Simulation summary

With HSE, we obtain for CoNi3Mn (space group I4mm, #107) a total magnetic moment per atom of 1.65 μB/atom.
Calculations on Fe2RbF5 (space group Imma, #74) with PBE+U yield a total magnetic moment per atom of 0.00 μB/atom.
Calculations on Pt3Fe8Pd (space group P2/m, #10) with GGA-PBEsol yield a total magnetic moment per atom of 1.90 μB/atom.
With GGA-PBEsol, we obtain for MgPrPO (space group R-3m, #166) a total magnetic moment per atom of 0.50 μB/atom.
Calculations on VBiCl6 (space group R-3, #148) (uniaxial strain ε = +2% along [0001]) with TPSS yield a total magnetic moment per atom of 0.25 μB/atom.
With GGA-PBEsol, we obtain for AgMnF6 (space group R-3, #148) (using the ReAgF6 cell parameters) a total magnetic moment per atom of 0.25 μB/atom.
With r²SCAN, we obtain for Pt3Co4 (space group Imm2, #44) a total magnetic moment per atom of 1.26 μB/atom.
Calculations on SnFe5 (space group Cmmm, #65) with r²SCAN yield a total magnetic moment per atom of 2.11 μB/atom.
Calculations on HfV2SnS8 (space group P2/m) (on the lattice of TiV2SnS8) with HISS yield a total magnetic moment per atom of 0.17 μB/atom.
Calculations on UCo2Si2 (space group Fmmm) with r²SCAN-L yield a total magnetic moment per atom of 0.13 μB/atom.
Calculations on In2Au2Fe (space group P-3m1, #164) with r²SCAN yield a total magnetic moment per atom of 0.63 μB/atom.
Calculations on Cr2CoSe4 (space group C2/m, #12) (+3% equibiaxial strain in (001)) with GGA-PBEsol yield a total magnetic moment per atom of 1.00 μB/atom.
Calculations on LaFeC2 (space group Cc) with TASK yield a total magnetic moment per atom of 0.35 μB/atom.
With r²SCAN, we obtain for Cu4AgDy (space group F-43m, #216) a total magnetic moment per atom of 0.82 μB/atom. Experimentally, it has a saturation moment per atom of 1.47 μB (AuBe5 type, polycrystal, 4.2 K, extrapolated to infinite field, Faraday magnetization).
With PBEsol+SOC, we obtain for double perovskite SmNaCs2Cl6 (external pressure of 2 GPa) a total magnetic moment per atom of 0.50 μB/atom.
With TM, we obtain for RuNi8 (space group I4/mmm) a total magnetic moment per atom of 0.70 μB/atom.
With MN15-L, we obtain for VHf3S8 (space group R-3m, #166) (remark: doubtful) a total magnetic moment per atom of 0.08 μB/atom.
With HSE12s, we obtain for AlNiSc2O6 (space group R3, #146) a total magnetic moment per atom of 0.10 μB/atom.
Calculations on RuKCs2C6N6 (space group Fm-3m, #225) with r²SCAN yield a total magnetic moment per atom of 0.06 μB/atom.
Calculations on ordered Hf0.25Zr0.75CoPdIn (space group P-43m, #215) with GGA-PBEsol yield a total magnetic moment per atom of 0.19 μB/atom.
With SCAN+rVV10, we obtain for IrNi3Co4 (space group P2/m, #10) a total magnetic moment per atom of 1.21 μB/atom.
With MS-B86bl, we obtain for CrSn2Te6 (space group C2/m, #12) a total magnetic moment per atom of 0.29 μB/atom.
Calculations on PtTbAs (space group F-43m, #216) with r²SCAN yield a total magnetic moment per atom of 2.00 μB/atom.
Calculations on Mn7Ru (space group I4/mmm) (on the lattice of V7Ru) with r²SCAN yield a total magnetic moment per atom of 3.15 μB/atom.